diffusion of the Ru self-interstitial along the coincidence interface of RuAl(110) with N-terminated TiN(111), 13:21 surface unit cells, twist angle 11.3°, in-plane strain in TiN of 1.7% and -1.2%; r2SCAN (remark: this method missed its lab check; an idealized interface; metastable, as the host can rebuild around the defect); defect formation energy at the boundary minus that of the same defect in bulk RuAl -1.22 eV
diffusion of the pair of substitutional Mg and a vacancy on Ru sites along the Σ3 (111)[1-10] symmetric tilt grain boundary in CsCl-type RuAl; r2SCAN (remark: not checked against measurements); defect formation energy at the boundary minus that of the same defect in bulk RuAl -1.23 eV
diffusion of the interstitial C along the coincidence interface of RuAl(110) with O-terminated α-quartz SiO2(0001), 10:6 surface unit cells, twist angle 0°, in-plane strain in SiO2 of 1.1% and -1%; RPBE (remark: the same calculation in r2SCAN missed its lab check; an idealized interface; some host atoms leave their sites in the lowest form; not relaxed in its magnetic state; the interface was relaxed in a higher electronic state); defect formation energy at the boundary minus that of the same defect in bulk RuAl -0.62 eV